Computed values

tetragonal AlMn2 (space group I4/mmm) / r²SCAN / maximum local moment m_max 3.12 Bohr magnetons / net magnetization 0.00 T / magnitude of the spin polarization at the Fermi level 0.00 % / energy of the lowest non-ferromagnetic order relative to the ferromagnetic state -41 meV per magnetic atom